Rh₃Zr₂Li [P3̄m1] was studied in r²SCAN, where its phonon-limited resistivity at 300 K along the most conductive direction (r2SCAN, with any spin-orbit correction) equals 10.20 micro-ohm cm. Zr₅N₆ [C2/m] was studied in r²SCAN, where its phonon-limited resistivity at 300 K along the most conductive direction (r2SCAN, with any spin-orbit correction) equals 36.92 micro-ohm cm.